Formula, Space group, System, Theory, Remark, Result
tetragonal P4mm BaTiO3(001) ferroelectric capacitor with V(001) electrodes under short-circuit boundary conditions, -, "16 cation planes thick, ending in TiO2 below and BaO above, bcc V strained to fit the film, abrupt single-domain model, polarized away from the top interface, at the interface that the polarization points away from", r2SCAN+rVV10, not checked against measurements; the electrode is strained by up to 5.9%, distance from the film's outermost cations to the electrode's first plane 2.62 Å; buckling of the electrode's first plane 0.55 Å; Bader charge of the nearer half of the electrode 2.18 e/nm²; mean Bader charge of the film's outermost O -1.30 e; greatest height of the film's O beyond its outermost cations 0.54 Å
chd adsorbed on Ru(0001) precovered with 2.9 tmm per nm², -, "1.02 nm² cell, chd: 1,3-cyclohexadiene, tmm: trimethylenemethane", rev-vdW-DF2, this method missed its lab check on clean surfaces, adsorption energy (negative if bound) -0.40 eV
CuAl2, I4/mcm, "free-standing 3.11 nm thick (110) film, 29 atomic layers, both faces Al-terminated and cut 1.35 Å above the next Al layer, 300 K, current along [1-1-1]", r2SCAN meta-GGA, not checked against measurements, ballistic conductance per width (Fermi level shifted by -0.2 eV) 29.4 G₀/nm; ballistic conductance per width (Fermi level shifted by -0.1 eV) 30.9 G₀/nm; ballistic conductance per width (Fermi level shifted by +0.1 eV) 31.1 G₀/nm; ballistic conductance per width (Fermi level shifted by +0.2 eV) 29.6 G₀/nm
the gas-phase reaction ScCl3(NCMe) → ScCl3 + MeCN, -, NCMe: acetonitrile, a collision-limit estimate on r2SCAN-D4//PBE0-D3(BJ), not checked against measurements, log10 of an upper bound on the high-pressure rate constant in s⁻¹ (200 °C) 2.5; log10 of an upper bound on the high-pressure rate constant in s⁻¹ (300 °C) 5.1; log10 of an upper bound on the high-pressure rate constant in s⁻¹ (400 °C) 6.9
normal O site near the interface of an amorphous HfO2 film on amorphous InGaZnO4, -, "0.7 Å into the amorphous InGaZnO4 from interface 1, total charge +1, reaction: O-H → H on another O, sought towards the channel's middle", r2SCAN meta-GGA, one path at one site in one model; only H's modes are counted; not checked against measurements, zero-point correction to the forward barrier (with hydrogen) -0.119 eV; zero-point correction to the forward barrier (with deuterium) -0.084 eV; zero-point correction to the reverse barrier (with hydrogen) -0.143 eV; zero-point correction to the reverse barrier (with deuterium) -0.101 eV; zero-point correction to the reaction energy (with hydrogen) 0.024 eV; zero-point correction to the reaction energy (with deuterium) 0.017 eV
ZrC, Fm-3m, "Cu migration by the vacancy mechanism, on C's site, paired with a vacancy of C", PBEsol on r2SCAN geometries, the same calculation in r2SCAN missed its lab check, activation energy of diffusion at a fixed vacancy concentration 2.82 eV
monoclinic ZrHfO4, "Pc, monoclinic", "vacancy on the Zr sublattice, N↑ − N↓ equivalent to 0 μB at q = -2 and 1 μB at q = -3, higher-lying local minimum at q = -2", HSE06 hybrid DFT, one charge is never the lowest (negative U), mass-weighted displacement ΔQ between the charge states (-2/-3) 5.00 amu^½ Å; largest displacement of an atom between the charge states (-2/-3) 0.52 Å
amorphous indium gallium oxide with an atomic In:Ga ratio of 3:1, -, "O atom (bonded to 4 In; 3.37 Å from the defect) at interstitial H (charge +1; as a hydroxyl; nearest metals In at 2.6 Å, In at 2.7 Å, In at 2.8 Å, In at 2.9 Å and In at 3.0 Å)", LAK on r2SCAN geometries, such values missed their lab check; a learned potential made the glass; includes a lasting rearrangement of the glass, quadrupole coupling C_Q of ¹⁷O -1.90 MHz